Simulation summary

Task: estimate the result of a mean-field microkinetic model on rev-vdW-DF2 (worse than guessing on published processes) for thermal ALD of MoSi2 on Si-terminated hexagonal MoSi2(10-11) from Mo((CH3)3CN)2(N(CH3)2)2, then SiH3CH3 (doses: 10 Pa for 2 s then 100 Pa for 10 s, with 5 s purges) (remark: this model missed its lab check; growth from the precursor alone may be false; the model has no sink for the precursor's carbon, so any that stays limits growth; saturation is unsure, as dense layers rebuild the surface; no growth of MoSi2, with solid Si3N4 favoured; that may be false, as this functional puts deposition too far uphill).
Answer: net Mo growth per cycle (100 °C) 0.00 atoms/nm² and net Si growth per cycle (100 °C) 0.00 atoms/nm²